| Formula | Space group | Functional | Remark | Result |
|---|---|---|---|---|
| La2 S6 Tl3 Tm1 | C2/m, monoclinic | r2SCAN+rVV10 | 4f levels left out | computed minimum direct band gap 2.21 eV; computed band-gap energy (incl. SOC) 1.87 eV; computed minimum direct band gap with spin-orbit coupling 2.09 eV |
| Ca1 In6 Pd1 | P4/mmm, tetragonal | r²SCAN | - | Ca-3d N(E_F) per eV per Ca atom 0.25; Pd-4d N(E_F) per eV per Pd atom 0.13; In-5s N(E_F) per eV per In atom 0.064; In-5p N(E_F) per eV per In atom 0.29 |
| TiTaInC | P-3m1 | r²SCAN | - | reflectance (λ = 450 nm) 45 %; reflectance (λ = 550 nm) 49 %; reflectance (λ = 633 nm) 48 %; reflectance (λ = 650 nm) 49 % |
| Bi1 K1 Na4 O5 | C2/m, monoclinic | r²SCAN | - | average volume per atom 15.5 Å³/atom |
| Nb1 Ta6 | R-3, rhombohedral | r²SCAN | - | average volume per atom 18.1 Å³/atom |
| LaPtAuGa2 | P4/nmm | r²SCAN | - | bare Drude plasma energy 4.47 eV; smallest principal Drude plasma energy ħω_p 2.16 eV; lowest plasmon energy ħω_pl 13.14 eV; quasi-static Q_LSPR (−ε_1/ε_2) at 633 nm 0.29; solar absorptance of an opaque sample 37 %; luminous transmittance T_lum for a 10 nm thin film 32 % |
| Co1 Fe2 Rh1 | P4/mmm, tetragonal | r²SCAN | - | bare Drude plasma energy 5.82 eV; smallest principal Drude plasma energy ħω_p 5.62 eV; solar absorptance of an opaque sample 40 %; luminous transmittance T_lum for a 10 nm thin film 19 %; spectral width of the hyperbolic regime 0.00 eV; avg. Im ε_inter for λ from 800 to 2500 nm 22 |
| Co3 La4 Mn1 O12 | P-1, triclinic | r2SCAN+U | - | effective mass of electrons 1.60 m₀ |